Crystal, Symmetry, Case, Functional, Remark, Result
gas-phase dissociation MnCp(CO)(OH2)⁻ (in loosely held pieces) → MnCp(OH2)⁻ (as loosely held pieces) + CO, -, -, ωB97M-V//ωB97X-D3(BJ), not checked against measurements; spin-contaminated; a ground state's spin is unsure, dissociation energy at 0 K 0.54 eV
a single Ta adatom on Cu(110) under 1.5% of biaxial compression, -, -, r2SCAN+rVV10, "the adatom is metastable, as it's lower once it enters or rearranges the surface; the adatom is partly embedded, or the surface buckles under it", energy change on exchange with a surface atom -0.654 eV
vanadium on Mo's site beside O on Se's site in free-standing monolayer 2H-MoSe2, -, -, rev-vdW-DF2, such values missed their lab check, transition level above valence band (+1/0) -0.27 eV; transition level below conduction band (+1/0) 1.77 eV; transition level relative to the vacuum level (+1/0) -5.81 eV; transition level above valence band (0/-1) 0.50 eV; transition level below conduction band (0/-1) 0.99 eV; transition level relative to the vacuum level (0/-1) -5.03 eV
rutile germanium dioxide, -, "hydrogen in an interstitial position, q = +1, defect density 1×10²⁰ cm⁻³, without phonon-carrier scattering, orientational average", r2SCAN + T-matrix and Boltzmann transport, this method missed its lab check on dopants that give free carriers; the defect's scattering is probably a little low, lattice thermal conductivity at 300 K (free paths limited by boundaries to 20 nm) 14.4 W/(m K); lattice thermal conductivity at 300 K (free paths limited by boundaries to 100 nm) 25.9 W/(m K); lattice thermal conductivity at 300 K (free paths limited by boundaries to 1000 nm) 39.8 W/(m K)
amorphous indium gallium zinc oxide with an atomic ratio of In:Ga:Zn = 2:1:1, -, "Zn atom (neighbours O at 1.82, 1.95, 2.01 and 2.12 Å; nearest metal Ga at 2.83 Å; 3.87 Å from the defect) at interstitial H (charge +1; as a hydroxyl; nearest metals Zn at 2.5 Å, In at 2.5 Å, Ga at 2.7 Å, In at 2.7 Å and In at 2.9 Å)", HSE06 on r2SCAN geometries, such values missed their lab check; a learned potential made the glass; includes a lasting rearrangement of the glass, quadrupole coupling C_Q of ⁶⁷Zn -32.2 MHz; field-gradient asymmetry η 0.57
ordered Hf0.5Zr0.5O2, Pc, "aluminum-for-hafnium substitution next to a lanthanum-for-zirconium substitution, polar orthorhombic phase, Hf and Zr in alternate (001) planes, charge -1, spin 1/2, about C1 symmetry, nucleus: Hf with 7 O at 2.02 to 2.35 Å, 3.65 Å from the atom with the most spin", PBEsol on HSE06 geometries, this charge is never the stable one; the isotropic part lacks core polarization, isotropic ¹⁷⁷Hf hyperfine coupling a -6.38 MHz; axial ¹⁷⁷Hf hyperfine coupling b (A∥ = a + 2b) 1.09 MHz
"ZrO2 (polar orthorhombic, No. 29) doped with Al and V on 3.12% and 3.12% of the cation sites respectively", -, "relaxed lattice parameters and positions (zero stress), one Zr30AlVO64 SQS, no configurational averaging", r2SCAN+rVV10, not checked against measurements, mean optical permittivity 5.10
amorphous indium gallium zinc oxide with an atomic ratio of In:Ga:Zn = 4:2:3, -, "Zn atom (bonded to 4 O; 3.75 Å from the defect) at interstitial H (charge -1; as H on metal; nearest metals Zn at 1.6 Å, In at 2.0 Å, Zn at 2.7 Å, Zn at 2.8 Å and Zn at 3.1 Å)", LAK on r2SCAN geometries, such values missed their lab check; a learned potential made the glass; usually not the lowest form at this charge; includes a lasting rearrangement of the glass, quadrupole coupling C_Q of ⁶⁷Zn 15.5 MHz